[PBEsol+D3(BJ)] quartz (SiO₂) in P3₂21, (0001)-oriented surface, 9.1-Å-thick slab: E_vac − E_VBM = 8.36 eV [observed: SiO2 (amorphous): ionisation energy = 9.4 eV]
[HSE] ErNiAl in P-62m: calculated energy band gap = 0.00 eV
[WC] NaAg2Tl3S6 in C2/m (remark: doubtful: it includes the strain energy of another functional's geometry): mixing enthalpy with respect to R3̄m AgTlS₂ and R3̄m NaTlS₂ = 12.02 meV/atom
[GGA-PBEsol] Co₈Pd intermetallic in I4/mmm, Ni-on-Co substitution (next to 10 Co and 2 Pd), 1-in-24 replacement: density of electronic states g(E) within roughly 0.4 eV on either side of the Fermi level = 1.082 states/eV per atom, spin polarization near E_F = -62.19 %, cell spin magnetic moment = 39.49 μ_B, largest single-site spin moment (m_max) = 1.731 μ_B